rVV10 predicts that HfZr₂PdNiCuAl₃ in Pm, No. 6 (remark: doubtful: it includes the strain energy of another functional's geometry) has a formation enthalpy of -0.58 eV per atom.

r2SCAN predicts that NaCrF₆ in Fm3̄m, No. 225 has a formation enthalpy of -2.60 eV per atom.

r2SCAN+D3(BJ)-ATM+SOC predicts that TiNbMoAl in P4mm, No. 99 has a formation enthalpy of -0.31 eV per atom.

LAK predicts that SrSO₂ in Aea2, No. 41 has a formation enthalpy of -2.11 eV per atom.

AM05 gives ZnCd2Hg2Se2Te3 in Cm (remark: doubtful: it includes the strain energy of another functional's geometry) a formation enthalpy of -0.32 eV per atom.

PET-OMat-S (machine-learned potential) predicts that ordered ScHf₀.₅Zr₂.₅N₄ in I4/mmm, No. 139 has a formation enthalpy of -1.89 eV per atom.

r2SCAN+SOC predicts that Pt8Sb in I4/mmm (remark: doubtful: it includes the strain energy of another functional's geometry) has a formation enthalpy of -0.06 eV per atom.

r2SCAN predicts that ZrWO₄ in I4₁/amd, No. 141 has a formation enthalpy of -2.58 eV per atom.

vdW-DF-cx gives Li₃Ag₃Au₅ in Cm, No. 8 (remark: doubtful: it includes the strain energy of another functional's geometry) a formation enthalpy of -0.27 eV per atom.

PBEsol predicts that Sc6SiTe5 in C2/m has a formation enthalpy of -1.16 eV per atom.

HSE06+D3(BJ) gives a two-dimensional (2D) nanosheet of MoReS₃Se in P2/m, No. 10 (1 layer) (remark: doubtful: it includes the strain energy of another functional's geometry) a formation enthalpy of -0.53 eV per atom.

HSE06 predicts that WCl3Br in Immm (remark: doubtful: it includes the strain energy of another functional's geometry) has a formation enthalpy of -0.81 eV per atom.